## amorphous Ga2O3, Ga atom (with a share of the trapped electrons; neighbours O at 1.82, 1.88 and 1.93 Å; nearest metal Ga at 2.43 Å; 1.99 Å from the defect) at an O vacancy holding one H (charge -1; as H on metal; the missing O was bonded to 3 Ga; nearest metals Ga at 1.9 Å, Ga at 1.9 Å, Ga at 2.0 Å, Ga at 2.6 Å and Ga at 3.2 Å)
LAK on r²SCAN geometries results
remark: such values missed their lab check; a learned potential made the glass; metals trap two of the electrons
quadrupole interaction constant C_Q of the ⁷¹Ga nucleus: -27.9 MHz
η (EFG): 0.21

## amorphous In-Ga oxide (In:Ga = 1:1), Ga atom (bonded to 4 O at 1.83 to 1.90 Å), defect-free, quenched sample 8
r²SCAN with semicore states results
remark: such values missed their lab check; a learned potential made the glass; the sign means little, as η is near 1
quadrupole interaction constant C_Q of the ⁷¹Ga nucleus: -10.3 MHz

## amorphous gallium zinc oxide with an atomic Ga:Zn ratio of 5:1, Ga atom (bonded to 4 O at 1.80 to 1.89 Å) (the 3rd highest in coupling of 3 such), defect-free, melt-quenched sample 7
LAK on r²SCAN geometries results
remark: such values missed their lab check; a learned potential made the glass
quadrupole interaction constant C_Q of the ⁷¹Ga nucleus: -16.4 MHz

## amorphous indium gallium oxide with an atomic In:Ga ratio of 1:2, Ga atom (bonded to 5 O at 1.90 to 1.99 Å), defect-free, melt-quenched sample 6
LAK on r²SCAN geometries results
remark: such values missed their lab check; a learned potential made the glass
quadrupole interaction constant C_Q of the ⁷¹Ga nucleus: 19.2 MHz

## amorphous In-Ga-Zn-O (In:Ga:Zn = 1:4:1), Ga atom (bonded to 4 O; to 5 O without the defect; 2.22 Å from the defect) at interstitial H (charge -1; as H on metal; nearest metals In at 1.8 Å, Ga at 2.2 Å, Ga at 2.5 Å, Ga at 2.7 Å and In at 2.8 Å)
DFT (r2SCAN) results
remark: such values missed their lab check; a learned potential made the glass; usually not the lowest form at this charge; includes a lasting rearrangement of the glass
quadrupole interaction constant C_Q of the ⁷¹Ga nucleus: 16.4 MHz
η (EFG): 0.86

## amorphous In-Ga-Zn-O (In:Ga:Zn = 3:2:1), Ga atom (bonded to 4 O at 1.84 to 1.88 Å), defect-free, melt-quenched sample 6
LAK on r²SCAN geometries results
remark: such values missed their lab check; a learned potential made the glass; the sign means little, as η is near 1
quadrupole interaction constant C_Q of the ⁷¹Ga nucleus: -13.6 MHz

## amorphous In-Ga oxide (In:Ga = 1:5), Ga atom (bonded to 5 O; 3.51 Å from the defect) at an O vacancy with one H 4.1 Å away (charge +1; as H on metal; the missing O was bonded to 3 Ga; the metals nearest to the vacant site are Ga at 2.2 Å, Ga at 2.6 Å, Ga at 2.9 Å, Ga at 3.1 Å and Ga at 3.1 Å)
HSE06 on r²SCAN geometries results
remark: such values missed their lab check; a learned potential made the glass
quadrupole interaction constant C_Q of the ⁷¹Ga nucleus: -15.0 MHz

## amorphous In-Ga-Zn-O (In:Ga:Zn = 2:3:1), Ga atom (neighbours O at 1.80, 1.81, 1.82 and 1.91 Å; nearest metal Ga at 2.81 Å; 2.28 Å from the defect) at an O vacancy (charge +2; the missing O was bonded to 1 In and 2 Ga; nearest metals Ga at 2.3 Å, Ga at 2.4 Å, In at 2.6 Å, Zn at 2.8 Å and Ga at 3.1 Å)
HSE06 on r²SCAN geometries results
remark: such values missed their lab check; a learned potential made the glass; includes a lasting rearrangement of the glass
quadrupole interaction constant C_Q of the ⁷¹Ga nucleus: 19.2 MHz
η (EFG): 0.38

## amorphous gallium zinc oxide with an atomic Ga:Zn ratio of 2:1, Ga atom (bonded to 4 O; 3.59 Å from the defect) at interstitial H (charge -1; as H on metal; nearest metals Zn at 1.7 Å, Zn at 1.7 Å, Ga at 2.5 Å, Ga at 3.1 Å and Ga at 3.3 Å)
LAK on r²SCAN geometries results
remark: such values missed their lab check; a learned potential made the glass; usually not the lowest form at this charge; includes a lasting rearrangement of the glass
quadrupole interaction constant C_Q of the ⁷¹Ga nucleus: -6.5 MHz

## amorphous indium gallium oxide with an atomic In:Ga ratio of 2:1, Ga atom (bonded to 4 O; 3.67 Å from the defect) at an O vacancy holding one H (charge +1; as H on metal; the missing O was bonded to 4 In; nearest metals In at 2.0 Å, In at 2.3 Å, In at 2.4 Å, In at 2.5 Å and In at 3.3 Å)
LAK on r²SCAN geometries results
remark: such values missed their lab check; a learned potential made the glass; includes a lasting rearrangement of the glass
quadrupole interaction constant C_Q of the ⁷¹Ga nucleus: 13.5 MHz

## amorphous In-Ga-Zn-O (In:Ga:Zn = 1:2:1), Ga atom (bonded to 4 O; 2.75 Å from the defect) at interstitial H (charge -1; as H on metal; nearest metals Ga at 1.6 Å, Zn at 2.6 Å, Ga at 2.8 Å, Zn at 2.9 Å and In at 3.0 Å)
HSE06 on r²SCAN geometries results
remark: such values missed their lab check; a learned potential made the glass; usually not the lowest form at this charge; includes a lasting rearrangement of the glass; the sign means little, as η is near 1
quadrupole interaction constant C_Q of the ⁷¹Ga nucleus: 20.0 MHz

## amorphous gallium zinc oxide with an atomic Ga:Zn ratio of 1:1, Ga atom (bonded to 4 O; 3.98 Å from the defect) at interstitial H (charge -1; as H on metal; nearest metals Ga at 1.5 Å, Zn at 2.1 Å, Ga at 2.7 Å, Zn at 2.9 Å and Ga at 3.1 Å)
LAK on r²SCAN geometries results
remark: such values missed their lab check; a learned potential made the glass; usually not the lowest form at this charge
quadrupole interaction constant C_Q of the ⁷¹Ga nucleus: 10.7 MHz